Task: estimate the rev-vdW-DF2 result for AlH(CH3)2* on Br-precovered Al-terminated γ-TiAl(110) (7.3 Br per nm²) (slab cell with a surface area of 1.37 nm²) (remark: the layer has a lower arrangement that the search missed; may include a further rebuilding of the surface; a rough estimate, and no saddle).
Answer: energy cost of forcing the molecule through the layer, with respect to the gas 0.16 eV

Task: estimate the RPBE//rev-vdW-DF2 result for MoO2Br2 adsorbed on Si-terminated tetragonal MoSi2(112) precovered with 6.5 CH3 per nm² (slab cell with a surface area of 1.24 nm²) (remark: the layer has a lower arrangement that the search missed; may include a further rebuilding of the surface; a rough estimate, and no saddle; the path's top lies elsewhere).
Answer: energy cost of forcing the molecule through the layer, with respect to the gas 1.98 eV

Task: estimate the optB88-vdW//rev-vdW-DF2 result for SiH3N(CH3)2 adsorbed on Br-precovered (7.9 nm⁻²) Si-terminated TaSi2(10-12) (slab cell with a surface area of 1.53 nm²) (remark: the layer has a lower arrangement that the search missed; may include a further rebuilding of the surface; a rough estimate, and no saddle; the path's top lies elsewhere).
Answer: energy cost of forcing the molecule through the layer, with respect to the gas 1.04 eV

Task: estimate the r2SCAN+rVV10//rev-vdW-DF2 result for Al(CH3)3 on the Al/Rh-terminated (110) surface of RhAl at an initial PF3 coverage of 3.0 nm⁻² (slab cell with a surface area of 1.01 nm²) (remark: a rough estimate, and no saddle).
Answer: energy cost of forcing the molecule through the layer, with respect to the gas 0.07 eV